hybrid DFT (HSE06) gives a defect pair of an interstitial F atom and S on a lattice site in diamond-cubic Ge (Fd-3m, no. 227) (lowest-energy configuration for each charge state) (remark: it may have changed its form; a charge isn't stable at this strain) a change in formation energy at +2% biaxial strain in the (001) plane in the most favourable orientation (charge -1, Fermi level at the valence band top) of -440 meV.
hybrid DFT (HSE06) predicts that Si on Ga's site next to Si on Ga's site in zinc-blende GaP (F-43m) (in its lowest form at each charge) (remark: a charge isn't stable at this strain; not checked against measurements) has a change in formation energy at +2% biaxial strain in the (001) plane in the most favourable orientation (charge 0) of 27 meV.